First-principles data

* tetragonal Ti$_2$AgCd in P4/mmm: optB86b-vdW (remark: the magnetic order is undecided) magnetic moment 0.06 μB per atom
* tetragonal MgIn$_2$Te$_4$ in I$\bar{4}$: DFT (PBE) magnetic moment 0.00 μB per atom
* rhombohedral LiNiScAsO$_6$ in R3: r2SCAN+U (remark: the magnetic order is undecided) largest atomic moment 0.97 μB, magnetisation 0.12 T, lead of parallel spins over the best other order 0.1 meV per magnetic atom
* trigonal KCrF$_3$ in P3$_1$21: r2SCAN+U splitting of the conduction edge between the spins 0.91 eV